Calculated properties

Formula & Symmetry & Case & Method & Remark & Result \\
\hline
clinopyroxene CaZnGe2O6 & C2/c & - & hybrid DFT (HSE06) & - & calculated least direct gap 4.65 eV \\
SrHfGeO$_{5}$ & #15 & Ti$_{Hf}$ & the study of a defect in HSE06 (with r2SCAN's lattice and size correction) & - & defect's donor level by HSE06, below the conduction-band bottom 4.42 eV; defect's acceptor level by HSE06, above the valence-band top 4.25 eV; defect's deepest level by HSE06, from the nearer band edge 1.26 eV \\
Nd2AlGe6 & C2/m & - & DFT (r2SCAN) & - & volume 21.2 Å³/atom \\
KAg15Al16Te8Se24 & P1 & (112) surface & DFT (r2SCAN) & perhaps lowered by a distortion & surface energy 0.39 J/m2 \\
AgZn2AlSe4 & I-42m & - & the study of doping limits (r2SCAN, against HSE06's band edges) & - & n-type doping limit below the conduction-band bottom 0.66 eV; p-type doping limit above the valence-band top 0.47 eV; higher doping limit 0.66 eV \\
ZnZr$_{8}$N$_{4}$ & #87 & Al$_{i}$ & DFT (r2SCAN) & - & change of the cell's net moment with one Al atom added 0.00 μB \\
BiAuO$_{3}$ & #62 & - & r2SCAN+rVV10 & - & volume 14.5 Å³/atom \\
As$_{2}$Te$_{2}$S & #166 & orbitals: As S Te & r2SCAN+D3 & - & share of Te p at the bottom of a free layer's empty states 24 % \\